compound; space group; method; result
orthorhombic Ag(NH3)2F·2NH3; #52; r²SCAN+rVV10; "average atomic basin volume of silver from Bader analysis 26.8 Å^3; average atomic basin volume of nitrogen from Bader analysis 17.0 Å^3; average atomic basin volume of hydrogen from Bader analysis 3.2 Å^3; average atomic basin volume of fluorine from Bader analysis 14.8 Å^3"
monoclinic CaHgSiO4·H2O; #9; r²SCAN; "average atomic basin volume of calcium from Bader analysis 11.9 Å^3; average atomic basin volume of mercury from Bader analysis 22.3 Å^3; average atomic basin volume of hydrogen from Bader analysis 1.5 Å^3; average atomic basin volume of silicon from Bader analysis 2.8 Å^3; average atomic basin volume of oxygen from Bader analysis 15.6 Å^3"
monoclinic Tl2PuSnSe4; #10; r²SCAN+rVV10; "average atomic basin volume of thallium from Bader analysis 30.7 Å^3; average atomic basin volume of plutonium from Bader analysis 20.9 Å^3; average atomic basin volume of tin from Bader analysis 22.4 Å^3; average atomic basin volume of selenium from Bader analysis 31.9 Å^3"
Ca2Pt7ZnP3; I-4m2; r²SCAN; "average atomic basin volume of calcium from Bader analysis 12.1 Å^3; average atomic basin volume of platinum from Bader analysis 19.7 Å^3; average atomic basin volume of zinc from Bader analysis 10.5 Å^3; average atomic basin volume of phosphorus from Bader analysis 14.6 Å^3"